At the r²SCAN+rVV10 level, Mg₃HgBe₄Te₈ (space group No. 81) shows a ρ_calc of 5.02 g/cc, an E_compound − E_competing phases of 32 meV/atom and a crystal binding energy relative to isolated atoms of 3.22 eV/atom.
At the r²SCAN+rVV10 level, Na₃Cu₂₆ (space group No. 123) shows a ρ_calc of 7.11 g/cc, an E_compound − E_competing phases of 52 meV/atom, a crystal binding energy relative to isolated atoms of 3.77 eV/atom and an electronic DOS g(EF) of 0.29 per eV per atom.
At the r²SCAN+U level, YBi₃O₆ (space group No. 14) shows a ρ_calc of 7.38 g/cc and an E_compound − E_competing phases of 77 meV/atom.
According to r2SCAN meta-GGA, Nd₃Er₄Pt₃ (space group No. 186) has a ρ_calc of 10.29 g/cc, an E_compound − E_competing phases of 32 meV/atom and an electronic DOS g(EF) of 1.01 per eV per atom.
According to r2SCAN meta-GGA, Ti₂Al₂N (space group No. 164) has a ρ_calc of 3.97 g/cc, an E_compound − E_competing phases of 123 meV/atom, a crystal binding energy relative to isolated atoms of 5.23 eV/atom and an electronic DOS g(EF) of 0.66 per eV per atom.
At the r2SCAN meta-GGA level, Gd2AlO3N (space group I4mm) shows a ρ_calc of 8.21 g/cc, an E_compound − E_competing phases of 69 meV/atom and a crystal binding energy relative to isolated atoms of 6.62 eV/atom.
According to r2SCAN meta-GGA, ScPt₄In (space group No. 38) has a ρ_calc of 15.85 g/cc, an E_compound − E_competing phases of 66 meV/atom, a crystal binding energy relative to isolated atoms of 5.75 eV/atom and an electronic DOS g(EF) of 0.40 per eV per atom.
According to r²SCAN+rVV10, CoTe3 (space group P21/c) has a ρ_calc of 7.74 g/cc, an E_compound − E_competing phases of 55 meV/atom, a crystal binding energy relative to isolated atoms of 3.21 eV/atom and an electronic DOS g(EF) of 0.10 per eV per atom.
At the r2SCAN meta-GGA level, Li₂Mo₃Se₄ (space group No. 148) shows a ρ_calc of 6.03 g/cc, an E_compound − E_competing phases of 22 meV/atom and a crystal binding energy relative to isolated atoms of 4.22 eV/atom.
According to r2SCAN meta-GGA, Ti₃S₄ (space group No. 176) has a ρ_calc of 3.40 g/cc, an E_compound − E_competing phases of -19 meV/atom, a crystal binding energy relative to isolated atoms of 5.36 eV/atom and an electronic DOS g(EF) of 0.27 per eV per atom. When Ti3S4 (phase not stated) is measured, the density is 3.75 g/cm³.
At the r²SCAN+U level, Co₈OsO₄(SO₄)₇ (space group No. 6) shows a ρ_calc of 4.23 g/cc and an E_compound − E_competing phases of 94 meV/atom.
At the r2SCAN meta-GGA level, Hf₆Ta₃Sn₄C₆ (space group No. 164) shows a ρ_calc of 12.03 g/cc, a crystal binding energy relative to isolated atoms of 7.10 eV/atom and an electronic DOS g(EF) of 0.313 per eV per atom.
At the r2SCAN meta-GGA level, CrB-type yttrium monosilicide shows a ρ_calc of 4.47 g/cc, an E_compound − E_competing phases of -77 meV/atom, a crystal binding energy relative to isolated atoms of 5.30 eV/atom and an electronic DOS g(EF) of 0.47 per eV per atom. Experiment gives it a density of 4.53 g/cm³ (X-ray).
At the r2SCAN meta-GGA level, CALYO (CaYAlO₄) (space group No. 62) shows a ρ_calc of 3.82 g/cc, an E_compound − E_competing phases of -2 meV/atom and a crystal binding energy relative to isolated atoms of 6.54 eV/atom.
According to r2SCAN meta-GGA, KY₂CuS₄ (space group No. 63) has a ρ_calc of 3.73 g/cc, an E_compound − E_competing phases of -23 meV/atom and a crystal binding energy relative to isolated atoms of 5.03 eV/atom.
According to r2SCAN meta-GGA, TiNb₃Re₂B₄ (space group No. 38) has a ρ_calc of 10.46 g/cc, an E_compound − E_competing phases of -22 meV/atom, a crystal binding energy relative to isolated atoms of 7.18 eV/atom and an electronic DOS g(EF) of 0.31 per eV per atom.
According to r²SCAN+rVV10, Cu3Be2B3Te8 (space group Pc) has a ρ_calc of 6.03 g/cc, an E_compound − E_competing phases of 116 meV/atom and a crystal binding energy relative to isolated atoms of 3.70 eV/atom.
At the r2SCAN meta-GGA level, cubic HfO2 (space group Fm-3m) shows a ρ_calc of 10.80 g/cc, an E_compound − E_competing phases of 81 meV/atom and a crystal binding energy relative to isolated atoms of 7.74 eV/atom. Experiment gives it a density of 10.43 g/cm³ (cubic). Experiment gives HfO2 (phase not stated) a cohesive energy of 7.98 eV per atom (atomization enthalpy at 298 K, from measured heats, thermochemical cycle).
At the r²SCAN+rVV10 level, Ag₂CdO(CO₃) (space group No. 51) shows a ρ_calc of 6.27 g/cc, an E_compound − E_competing phases of 137 meV/atom and a crystal binding energy relative to isolated atoms of 4.24 eV/atom.
At the r2SCAN meta-GGA level, RuIr (space group No. 166) shows a ρ_calc of 17.56 g/cc, an E_compound − E_competing phases of 29 meV/atom, a crystal binding energy relative to isolated atoms of 6.73 eV/atom and an electronic DOS g(EF) of 0.85 per eV per atom.
At the r2SCAN meta-GGA level, ScMg₃ (space group No. 217) shows a ρ_calc of 2.11 g/cc, an E_compound − E_competing phases of 48 meV/atom, a crystal binding energy relative to isolated atoms of 2.28 eV/atom and an electronic DOS g(EF) of 0.68 per eV per atom.
According to r²SCAN+D4, bismuth chloride (BiCl₃) (space group No. 194) has a ρ_calc of 3.93 g/cc and an E_compound − E_competing phases of 93 meV/atom. In experiments on BiCl3 (Pna21), the density is 4.75 g/cm³ (given as specific gravity).
At the r2SCAN meta-GGA level, Co2GeO6 (space group P42/mnm) shows a ρ_calc of 5.99 g/cc, a crystal binding energy relative to isolated atoms of 4.68 eV/atom and an electronic DOS g(EF) of 0.176 per eV per atom.
At the r2SCAN meta-GGA level, Y₃RuSi₃ (space group No. 12) shows a ρ_calc of 5.28 g/cc, an E_compound − E_competing phases of -1 meV/atom, a crystal binding energy relative to isolated atoms of 5.58 eV/atom and an electronic DOS g(EF) of 0.50 per eV per atom.
At the r2SCAN meta-GGA level, SrPbAl₄O₂(BO₃)₄ (space group No. 148) shows a ρ_calc of 3.30 g/cc, an E_compound − E_competing phases of 44 meV/atom and a crystal binding energy relative to isolated atoms of 6.35 eV/atom.
At the r²SCAN+rVV10 level, LiNiBi (space group No. 62) shows a ρ_calc of 8.35 g/cc, an E_compound − E_competing phases of 107 meV/atom, a crystal binding energy relative to isolated atoms of 3.20 eV/atom and an electronic DOS g(EF) of 0.46 per eV per atom.
According to r2SCAN meta-GGA, La₂Y₆₈Hf₃Mo₁₁O₁₄₄ (space group No. 2) has a ρ_calc of 5.50 g/cc and an E_compound − E_competing phases of 7 meV/atom.
At the r2SCAN meta-GGA level, CsPd₃GeSi (space group No. 187) shows a ρ_calc of 7.47 g/cc, an E_compound − E_competing phases of 144 meV/atom, a crystal binding energy relative to isolated atoms of 3.98 eV/atom and an electronic DOS g(EF) of 0.27 per eV per atom.
According to r2SCAN meta-GGA, Al₄IrF₁₅ (space group No. 167) has a ρ_calc of 4.46 g/cc, an E_compound − E_competing phases of 21 meV/atom and a crystal binding energy relative to isolated atoms of 5.12 eV/atom.
At the r2SCAN meta-GGA level, CoPdSn₂Te₂ (space group No. 14) shows a ρ_calc of 8.23 g/cc, an E_compound − E_competing phases of 66 meV/atom, a crystal binding energy relative to isolated atoms of 3.57 eV/atom and an electronic DOS g(EF) of 0.31 per eV per atom.
According to r2SCAN meta-GGA, NiGaGe (space group No. 166) has a ρ_calc of 7.47 g/cc, an E_compound − E_competing phases of 37 meV/atom, a crystal binding energy relative to isolated atoms of 4.05 eV/atom and an electronic DOS g(EF) of 0.32 per eV per atom.
At the r2SCAN meta-GGA level, Mg₂Pd₆B (space group No. 225) shows a ρ_calc of 8.87 g/cc, an E_compound − E_competing phases of -114 meV/atom, a crystal binding energy relative to isolated atoms of 4.40 eV/atom and an electronic DOS g(EF) of 0.25 per eV per atom.